Simulation summary

crystal; method; n-type SBH [eV]; p-type SBH [eV]
ZrSi on SiGe(110); r2SCAN with HSE06 band edges; 0.530; 0.505